crystal; system; theory; remark; ¹⁷O C_Q [MHz]
low-density a-InGaZnO4 (ρ = 5.53 g/cm³); "O atom (bonded to 1 Ga and 2 Zn; 3.92 Å from the defect) at an O vacancy holding two H (charge 0; as two H on metals; the missing O was bonded to 3 In and 1 Ga; nearest metals Ga at 1.9 Å, In at 2.3 Å, In at 2.4 Å, In at 2.8 Å and In at 3.6 Å)"; HSE06 on r²SCAN geometries; "such values missed their lab check; a learned potential made the glass; includes a lasting rearrangement of the glass"; 4.63